Computed values

the clean m-HfO2(-111) surface with an adsorbed Nb_6 cluster (lowest form found, unreacted with the surface) was studied in rev-vdW-DF2 (remark: the same calculation in r2SCAN+rVV10 missed its lab check; the program warned about an electronic state), where its Eb = (E_slab + n E_atom − E_cluster/slab)/n equals 5.53 eV.
Within HSE06+D3(BJ)//r2SCAN+rVV10, the Mg_2 cluster on α-cristobalite SiO2(101) (2.4 OSiMe3/nm², 2.4 OH/nm²) (lowest form found, unreacted with the surface) (remark: the same calculation in r2SCAN+rVV10 missed its lab check; an atom lies within the surface) is found to have an Eb = (E_slab + n E_atom − E_cluster/slab)/n of 0.43 eV.